Calculated properties

tetragonal (P42/nmc) HfO₂:Ca with Ca at a cation-site fraction of 3.12% and compensating V_O at an O-site fraction of 1.56%, clamped to the polar phase's (001) plane at 0% biaxial strain, in its own lowest orientation, one quasi-random Hf31CaO63 cell; r2SCAN+rVV10; effective coordination number (ECN) of Ca 6.5; mean bond length of calcium atoms 2.327 Å; effective coordination number (ECN) of Hf 6.4; mean bond length of hafnium atoms 2.127 Å; effective coordination number (ECN) of O 3.2; mean bond length of oxygen atoms 2.130 Å
tetragonal (P42/nmc) ZrO₂:Ca with Ca at a cation-site fraction of 3.12% and compensating V_O at an O-site fraction of 1.56%, clamped to the polar phase's (111) plane at +3% biaxial strain, in its own lowest orientation, one quasi-random Zr31CaO63 cell; r2SCAN+rVV10 (remark: the tetragonal cell is distorted, and is tetragonal only on average); effective coordination number (ECN) of Ca 6.0; mean bond length of calcium atoms 2.318 Å; effective coordination number (ECN) of Zr 6.3; mean bond length of zirconium atoms 2.143 Å; effective coordination number (ECN) of O 3.2; mean bond length of oxygen atoms 2.148 Å